Computed values

We ran r²SCAN on ScCuSn in P63mc and found that its nearest-neighbour Cu–Sn distance is 2.63 Å and its nearest-neighbour Sc–Cu distance is 2.77 Å. We ran r²SCAN on Hf2ZrPd3 in Cmmm and found that its nearest-neighbour Hf–Pd distance is 2.80 Å and its nearest-neighbour Zr–Pd distance is 2.83 Å. When ScZrRu in Ima2 is calculated with r²SCAN, the nearest-neighbour Zr–Ru distance is 2.71 Å and the nearest-neighbour Sc–Ru distance is 2.75 Å. We ran r²SCAN on Sc2CrAlC in P4/mmm and found that its nearest-neighbour Cr–C distance is 1.99 Å, its nearest-neighbour Sc–C distance is 2.25 Å and its nearest-neighbour Sc–Al distance is 3.00 Å. We ran r²SCAN+rVV10 on Sr4Sb2N in I4/mmm and found that its nearest-neighbour Sr–N distance is 2.52 Å and its nearest-neighbour Sr–Sb distance is 3.36 Å. When Sr5Rh2Bi in I4/mcm is calculated with r²SCAN, the closest Rh–Rh contact distance is 2.67 Å, the nearest-neighbour Sr–Rh distance is 3.13 Å and the nearest-neighbour Sr–Bi distance is 3.56 Å. We ran r²SCAN on KNaRuF6 in P-31c and found that its nearest-neighbour Ru–F distance is 1.93 Å, its nearest-neighbour Na–F distance is 2.30 Å and its nearest-neighbour K–F distance is 2.65 Å. We ran r²SCAN on Ca2ZnAl in P4/mmm and found that its nearest-neighbour Ca–Al distance is 3.20 Å and its nearest-neighbour Ca–Zn distance is 3.20 Å. We ran r²SCAN+U on MnWO4 in I-4m2 and found that its nearest-neighbour W–O distance is 1.89 Å and its nearest-neighbour Mn–O distance is 2.09 Å. When Sr2Ag3In4Al in P-4m2 is calculated with r²SCAN, the nearest-neighbour Ag–In distance is 2.73 Å, the nearest-neighbour In–Al distance is 2.79 Å and the nearest-neighbour Sr–Ag distance is 3.51 Å. We ran r²SCAN on Li2ScReN4 in I2_12_12_1 and found that its nearest-neighbour Re–N distance is 1.80 Å, its nearest-neighbour Li–N distance is 2.01 Å and its nearest-neighbour Sc–N distance is 2.07 Å. We ran r²SCAN on Ca4YIn5 in P4/mmm and found that its nearest-neighbour Y–In distance is 3.26 Å and its nearest-neighbour Ca–In distance is 3.31 Å.